Calculated properties

At the harmonic transition-state theory on rev-vdW-DF2 level, MoO2Br2(ads) → MoOBr2(ads) + O(ads) on Mo(321) at a NH precoverage of 12.6 nm⁻² (in-plane cell area 1.11 nm²) (remark: this method missed its lab check on clean surfaces' barriers; it may split as it lands; a ligand has nearly left the adsorbed molecule; the barrier may be far too high, as the top wasn't joined to the reactant; no saddle, as the path falls straight to the products; may be too fast, as any rise to the separated fragments isn't counted) shows a log10(kf/s⁻¹) at 200 °C of 4.6, a log10(kf/s⁻¹) at 300 °C of 5.9 and a log10(kf/s⁻¹) at 400 °C of 6.9.
At the harmonic transition-state theory on RPBE//rev-vdW-DF2 level, the reaction Ir(EtCp)(chd)* + O* → Ir(chd)* + cyclo[C(CH2CH3)(O)CHCHCHCH]* on Ir(100) (chd: 1,3-cyclohexadiene) (remark: an adsorbed state has a lower form, perhaps behind a barrier; DFT didn't follow the whole path) shows a log10 of the forward rate constant in site⁻¹ s⁻¹ at 200 °C and unit coverages of 5.8, a log10 of the forward rate constant in site⁻¹ s⁻¹ at 300 °C and unit coverages of 6.9 and a log10 of the forward rate constant in site⁻¹ s⁻¹ at 400 °C and unit coverages of 7.7.
According to harmonic transition-state theory on RPBE//rev-vdW-DF2, the reaction Al(N(CH3)2)2* + ZrF4* → Al(N(CH3)2)2F* + ZrF3* on Al-terminated D023-ZrAl3(110) has a log10 of the forward rate constant in site⁻¹ s⁻¹ at 200 °C and unit coverages of 4.2, a log10 of the forward rate constant in site⁻¹ s⁻¹ at 300 °C and unit coverages of 5.8, a log10 of the forward rate constant in site⁻¹ s⁻¹ at 400 °C and unit coverages of 6.9 and a log10 of the backward rate constant in site⁻¹ s⁻¹ at 300 °C and unit coverages of 8.3.
According to harmonic transition-state theory on r2SCAN+rVV10//rev-vdW-DF2, the step Si3H8* + I* -> SiH3SiH2SiH2* + HI* on Si-terminated tetragonal MoSi2(112) at 5.6 I per nm² precoverage (in-plane cell area 1.24 nm²) (remark: the same calculation in rev-vdW-DF2 missed its lab check on clean surfaces' barriers; the surface itself rearranges; the layer rearranges into a higher form than its reference, and a lower one may exist; the barrier may be far too high, as the path may not begin at the reactant's lowest pose; the search may have missed a lower arrangement of the layer) has a log10 of the forward rate constant in site⁻¹ s⁻¹ at 200 °C and unit coverages of -2.5, a log10 of the forward rate constant in site⁻¹ s⁻¹ at 300 °C and unit coverages of 0.1, a log10 of the forward rate constant in site⁻¹ s⁻¹ at 400 °C and unit coverages of 1.9 and a log10 of the backward rate constant in site⁻¹ s⁻¹ at 300 °C and unit coverages of 4.5.